Simulation summary

Crystal, Symmetry, Method, Volume per atom [Å³/atom]
ZnLaAsO, Cmcm, DFT-r2SCAN, 18.2
Cd2Ga2S5, C2, DFT-r2SCAN, 23.5